First-principles data

At the r2SCAN level, Zr5AgGe3 [P6_3/mcm] shows a real permittivity ε′ at 633 nm of 3.3 and an imaginary relative permittivity (2nk) at 633 nm of 20.
At the r2SCAN level, Hf2CuAu [P4mm] shows a real permittivity ε′ at 633 nm of 8.7 and an imaginary relative permittivity (2nk) at 633 nm of 21.
According to r2SCAN, TaPt14Cu [P4/mmm] has a real permittivity ε′ at 633 nm of -17 and an imaginary relative permittivity (2nk) at 633 nm of 34.
At the r2SCAN level, CaW2Al4 [I4/mmm] shows a real permittivity ε′ at 633 nm of 3.1 and an imaginary relative permittivity (2nk) at 633 nm of 15.
At the r2SCAN level, CaRuP [P4/nmm] shows a real permittivity ε′ at 633 nm of 5.2 and an imaginary relative permittivity (2nk) at 633 nm of 14.
According to r2SCAN, Au2In [Cmc2_1] has a real permittivity ε′ at 633 nm of -25 and an imaginary relative permittivity (2nk) at 633 nm of 23.
At the r2SCAN level, Hf4SiC2S [P-6m2] shows a real permittivity ε′ at 633 nm of -2.9 and an imaginary relative permittivity (2nk) at 633 nm of 20.
At the r2SCAN level, Pt2InSn [Pmmn] shows a real permittivity ε′ at 633 nm of -9.7 and an imaginary relative permittivity (2nk) at 633 nm of 10.
According to r2SCAN, Sc2PdGa [P4/mmm] has a real permittivity ε′ at 633 nm of -0.92 and an imaginary relative permittivity (2nk) at 633 nm of 12.
At the r2SCAN level, MgRuAs [Pnma] shows a real permittivity ε′ at 633 nm of 5.4 and an imaginary relative permittivity (2nk) at 633 nm of 17.
At the r2SCAN+rVV10 level, MgTi3S6 [P-3m1] shows a real permittivity ε′ at 633 nm of 9.8 and an imaginary relative permittivity (2nk) at 633 nm of 5.2.
At the r2SCAN level, HfRuP [P-62m] shows a real permittivity ε′ at 633 nm of 14 and an imaginary relative permittivity (2nk) at 633 nm of 19.
According to r2SCAN, SrPdPt2Ge2 [P-3m1] has a real permittivity ε′ at 633 nm of -2.6 and an imaginary relative permittivity (2nk) at 633 nm of 8.3.
According to r2SCAN, ErNiGa [Pnma] has a real permittivity ε′ at 633 nm of -2.8 and an imaginary relative permittivity (2nk) at 633 nm of 19.
At the r2SCAN level, Y2Ni2Al [Cmmm] shows a real permittivity ε′ at 633 nm of -6.2 and an imaginary relative permittivity (2nk) at 633 nm of 18.
At the r2SCAN level, PrNiZn [P-62m] shows a real permittivity ε′ at 633 nm of 0.00 and an imaginary relative permittivity (2nk) at 633 nm of 19.
At the r2SCAN level, Nb2Cu [P4/nmm] shows a real permittivity ε′ at 633 nm of -2.2 and an imaginary relative permittivity (2nk) at 633 nm of 28.
According to r2SCAN, Zr4Pd2N [Fd-3m] has a real permittivity ε′ at 633 nm of -1.2 and an imaginary relative permittivity (2nk) at 633 nm of 16.
At the r2SCAN level, Sr4InBi [Pmmn] shows a real permittivity ε′ at 633 nm of 0.61 and an imaginary relative permittivity (2nk) at 633 nm of 14.
According to r2SCAN, La2Pd4BiAs3 [P-4m2] has a real permittivity ε′ at 633 nm of 2.6 and an imaginary relative permittivity (2nk) at 633 nm of 15.
At the r2SCAN level, Mg5PdIn4 [P4/mmm] shows a real permittivity ε′ at 633 nm of -25 and an imaginary relative permittivity (2nk) at 633 nm of 17.
At the r2SCAN level, Y3Ni2Sn4 [C2/m] shows a real permittivity ε′ at 633 nm of 1.1 and an imaginary relative permittivity (2nk) at 633 nm of 12.
According to r2SCAN, Ca3Cu2Au4 [C2/m] has a real permittivity ε′ at 633 nm of -5.3 and an imaginary relative permittivity (2nk) at 633 nm of 14.
At the r2SCAN level, La6ON5 [C2/m] shows a real permittivity ε′ at 633 nm of 5.3 and an imaginary relative permittivity (2nk) at 633 nm of 2.6.
At the r2SCAN level, SrAu2Zn6 [P4/mmm] shows a real permittivity ε′ at 633 nm of -14 and an imaginary relative permittivity (2nk) at 633 nm of 33.
At the r2SCAN level, Ag5ZnGa8 [I-4] shows a real permittivity ε′ at 633 nm of -30 and an imaginary relative permittivity (2nk) at 633 nm of 25.
According to r2SCAN, RbKIn2Pb2 [P4mm] has a real permittivity ε′ at 633 nm of 5.6 and an imaginary relative permittivity (2nk) at 633 nm of 11.
According to r2SCAN, Sc5PdZn4 [P4/mmm] has a real permittivity ε′ at 633 nm of -0.67 and an imaginary relative permittivity (2nk) at 633 nm of 14.
According to r2SCAN, Y4PdGe8 [Pmm2] has a real permittivity ε′ at 633 nm of -0.44 and an imaginary relative permittivity (2nk) at 633 nm of 18.
According to r2SCAN, Sr3Rh7Sn2 [R-3m] has a real permittivity ε′ at 633 nm of -8.4 and an imaginary relative permittivity (2nk) at 633 nm of 20.
At the r2SCAN level, Sr3Sn4Sb [I4/mcm] shows a real permittivity ε′ at 633 nm of -0.66 and an imaginary relative permittivity (2nk) at 633 nm of 21.
According to r2SCAN, SrCa2Cu2Si2 [R-3m] has a real permittivity ε′ at 633 nm of 10 and an imaginary relative permittivity (2nk) at 633 nm of 25.